r2SCAN+rVV10 predicts that one N2 molecule in a-SiO$_{2}$ (normal density, bond-switching model) (transition state at a single cell's bottleneck: centre to nearest atom of the empty glass 2.38 Å, ring composition 7 Si and 7 O, shortest guest–glass separation N···O 2.55 Å) (remark: the glass is a bond-switching model) has a highest harmonic frequency of the guest (host atoms fixed) of 2490 cm-1, a harmonic vibrational frequency of the guest's 2nd highest mode with the glass atoms frozen of 260 cm-1, a 3rd highest harmonic frequency from the guest-only partial Hessian of 220 cm-1, an ω$_{harm}$ of the guest (4th highest mode, fixed host) of 210 cm-1 and an ω$_{harm}$ of the guest (5th highest mode, fixed host) of 180 cm-1. r2SCAN+rVV10 predicts that one H2O molecule in SiOₓ glass (x = 1.5, simulated as Si$_{44}$O$_{66}$) (transition state at a single cell's bottleneck: centre to nearest atom of the empty glass 2.11 Å, ring composition 8 Si and 6 O, shortest guest–glass separation H···O 1.64 Å) (remark: the glass is a bond-switching model) has an ω$_{harm}$ of the guest (7th highest mode, fixed host) of 340 cm-1 and an ω$_{harm}$ of the guest (8th highest mode, fixed host) of 320 cm-1. r2SCAN+rVV10 gives one H2 molecule in Ta$_{2}$O$_{5}$ glass (solute at rest in its lowest-energy site in one amorphous cell, centred 2.66 Å from the nearest atom of the solute-free host, minimum solute–host separation r(H–O) = 2.41 Å) (remark: a learned potential made the glass) a highest harmonic frequency of the guest (host atoms fixed) of 4300 cm-1, a harmonic vibrational frequency of the guest's 2nd highest mode with the glass atoms frozen of 490 cm-1, a 3rd highest harmonic frequency from the guest-only partial Hessian of 370 cm-1, an ω$_{harm}$ of the guest (4th highest mode, fixed host) of 290 cm-1, an ω$_{harm}$ of the guest (5th highest mode, fixed host) of 260 cm-1 and an ω$_{harm}$ of the guest (6th highest mode, fixed host) of 210 cm-1. r2SCAN+rVV10 gives one CO molecule in organosilicate glass (SiCOH) with one methyl group to three Si (modelled as Si30C10O55H30) (at one cell's lowest site, centred 3.34 Å from the nearest atom of the undisturbed glass, closest contact C to H 2.93 Å, at rest) (remark: the glass is a bond-switching model) a highest harmonic frequency of the guest (host atoms fixed) of 2190 cm-1, a harmonic vibrational frequency of the guest's 2nd highest mode with the glass atoms frozen of 120 cm-1, a 3rd highest harmonic frequency from the guest-only partial Hessian of 80 cm-1, an ω$_{harm}$ of the guest (4th highest mode, fixed host) of 60 cm-1, an ω$_{harm}$ of the guest (5th highest mode, fixed host) of 50 cm-1 and an ω$_{harm}$ of the guest (6th highest mode, fixed host) of 30 cm-1. r2SCAN+rVV10 gives one He atom in Nb$_{2}$O$_{5}$ glass (transition state at a single cell's bottleneck: centre to nearest atom of the empty glass 2.15 Å, ring composition 5 Nb and 5 O, shortest guest–glass separation He···O 2.26 Å) (remark: a learned potential made the glass) a highest harmonic frequency of the guest (host atoms fixed) of 510 cm-1 and a harmonic vibrational frequency of the guest's 2nd highest mode with the glass atoms frozen of 370 cm-1. r2SCAN+rVV10 predicts that one CO2 molecule in organosilicate glass (SiCOH) with one methyl group to each Si (modelled as Si22C22O33H66) (at one cell's lowest site, centred 2.13 Å from the nearest atom of the undisturbed glass, closest contact C to H 2.56 Å, at rest) (remark: the glass is a bond-switching model) has an ω$_{harm}$ of the guest (7th highest mode, fixed host) of 100 cm-1, an ω$_{harm}$ of the guest (8th highest mode, fixed host) of 100 cm-1 and an ω$_{harm}$ of the guest (9th highest mode, fixed host) of 80 cm-1. r2SCAN+rVV10 predicts that one Kr atom in hydrogenated amorphous silicon carbonitride (SiCN:H) with 21% H (modelled as Si46N32C26H28) (at one cell's lowest site, centred 2.08 Å from the nearest atom of the undisturbed glass, closest contact Kr to H 2.63 Å, at rest) (remark: the glass is a bond-switching model; bonds of the glass change) has a highest harmonic frequency of the guest (host atoms fixed) of 90 cm-1, a harmonic vibrational frequency of the guest's 2nd highest mode with the glass atoms frozen of 60 cm-1 and a 3rd highest harmonic frequency from the guest-only partial Hessian of 40 cm-1. r2SCAN+rVV10 predicts that one CO2 molecule in Si$_{4}$O$_{5}$N$_{2}$ glass (transition state at the bottleneck of one cell, in a ring of 8 Si, 3 N and 5 O atoms, centered 1.88 Å from the nearest atom of the unperturbed glass, shortest contact C–O 2.39 Å) (remark: a learned potential made the glass; for the intact gas, which may also react with the glass) has a highest harmonic frequency of the guest (host atoms fixed) of 2420 cm-1, a harmonic vibrational frequency of the guest's 2nd highest mode with the glass atoms frozen of 1350 cm-1, a 3rd highest harmonic frequency from the guest-only partial Hessian of 630 cm-1, an ω$_{harm}$ of the guest (4th highest mode, fixed host) of 600 cm-1, an ω$_{harm}$ of the guest (5th highest mode, fixed host) of 300 cm-1 and an ω$_{harm}$ of the guest (6th highest mode, fixed host) of 220 cm-1. r2SCAN+rVV10 predicts that one H2O molecule in fluorosilicate glass (SiOF) with 7% F (modelled as Si36F8O68) (at one cell's bottleneck, in a ring of 10 Si and 10 O atoms, centred 2.37 Å from the nearest atom of the undisturbed glass, closest contact H to F 1.80 Å, at the transition state) (remark: the glass is a bond-switching model) has an ω$_{harm}$ of the guest (7th highest mode, fixed host) of 190 cm-1 and an ω$_{harm}$ of the guest (8th highest mode, fixed host) of 110 cm-1. r2SCAN+rVV10 gives one Ar atom in amorphous SiOCN with 11 at.% H (Si$_{40}$O$_{40}$N$_{18}$C$_{10}$H$_{14}$ model) (solute at rest in its lowest-energy site in one amorphous cell, centred 2.87 Å from the nearest atom of the solute-free host, minimum solute–host separation r(Ar–H) = 2.86 Å) (remark: the glass is a bond-switching model) a highest harmonic frequency of the guest (host atoms fixed) of 80 cm-1, a harmonic vibrational frequency of the guest's 2nd highest mode with the glass atoms frozen of 50 cm-1 and a 3rd highest harmonic frequency from the guest-only partial Hessian of 30 cm-1. r2SCAN+rVV10 gives one He atom in borophosphosilicate glass (Si$_{28}$B$_{6}$P$_{4}$O$_{75}$, B:P:Si = 3:2:14) (solute at rest in its lowest-energy site in one amorphous cell, centred 2.97 Å from the nearest atom of the solute-free host, minimum solute–host separation r(He–O) = 2.97 Å) (remark: the glass is a bond-switching model) a highest harmonic frequency of the guest (host atoms fixed) of 100 cm-1, a harmonic vibrational frequency of the guest's 2nd highest mode with the glass atoms frozen of 70 cm-1 and a 3rd highest harmonic frequency from the guest-only partial Hessian of 70 cm-1. r2SCAN+rVV10 predicts that one H2O molecule in Al$_{2}$SiO$_{5}$ glass (transition state at the bottleneck of one cell, in a ring of 6 Al, 3 Si and 9 O atoms, centered 1.45 Å from the nearest atom of the unperturbed glass, shortest contact H–O 1.65 Å) (remark: a learned potential made the glass; bonds of the glass change; for the intact gas, which may also react with the glass; one of the path's saddles is unconfirmed, so the barrier may be too low; a lower path may be missing) has an ω$_{harm}$ of the guest (7th highest mode, fixed host) of 550 cm-1 and an ω$_{harm}$ of the guest (8th highest mode, fixed host) of 300 cm-1. r2SCAN+rVV10 gives one H2O molecule in amorphous TiO2 (at one cell's lowest site, centred 1.9 Å from the nearest atom of the undisturbed glass, closest contact H to O 1.45 Å, at rest) (remark: a learned potential made the glass; for the intact gas, which may also react with the glass) an ω$_{harm}$ of the guest (7th highest mode, fixed host) of 460 cm-1, an ω$_{harm}$ of the guest (8th highest mode, fixed host) of 360 cm-1 and an ω$_{harm}$ of the guest (9th highest mode, fixed host) of 260 cm-1. r2SCAN+rVV10 gives one CO2 molecule in porous organosilica glass (SiCOH) with Me/Si = 2/3 (simulation cell: Si$_{27}$C$_{18}$O$_{45}$H$_{54}$) (solute at rest in its lowest-energy site in one amorphous cell, centred 2.71 Å from the nearest atom of the solute-free host, minimum solute–host separation r(O–H) = 2.76 Å) (remark: the glass is a bond-switching model) an ω$_{harm}$ of the guest (7th highest mode, fixed host) of 80 cm-1, an ω$_{harm}$ of the guest (8th highest mode, fixed host) of 60 cm-1 and an ω$_{harm}$ of the guest (9th highest mode, fixed host) of 50 cm-1. r2SCAN+rVV10 predicts that one N2 molecule in amorphous SiBCN with 8% H (modelled as Si28B24N54C8H10) (at one cell's bottleneck, in a ring of 5 Si, 2 B and 7 N atoms, centred 1.59 Å from the nearest atom of the undisturbed glass, closest contact N to H 1.93 Å, at the transition state) (remark: the glass is a bond-switching model; for the intact gas, which may also react with the glass) has a highest harmonic frequency of the guest (host atoms fixed) of 2460 cm-1, a harmonic vibrational frequency of the guest's 2nd highest mode with the glass atoms frozen of 320 cm-1, a 3rd highest harmonic frequency from the guest-only partial Hessian of 260 cm-1, an ω$_{harm}$ of the guest (4th highest mode, fixed host) of 220 cm-1 and an ω$_{harm}$ of the guest (5th highest mode, fixed host) of 200 cm-1. r2SCAN+rVV10 gives one H2O molecule in hydrogenated amorphous silicon carbide (SiC:H) with 42% H (modelled as Si40C44H60) (at one cell's lowest site, centred 2.37 Å from the nearest atom of the undisturbed glass, closest contact H to H 1.56 Å, at rest) (remark: the glass is a bond-switching model) an ω$_{harm}$ of the guest (7th highest mode, fixed host) of 220 cm-1, an ω$_{harm}$ of the guest (8th highest mode, fixed host) of 110 cm-1 and an ω$_{harm}$ of the guest (9th highest mode, fixed host) of 100 cm-1.